{"formula": "tetragonal Ni₂CoW", "sg": "#119", "xc": "r2SCAN meta-GGA", "average QTAIM charge of W [e]": 0.76, "average QTAIM charge of Co [e]": -0.16, "average QTAIM charge of Ni [e]": -0.30}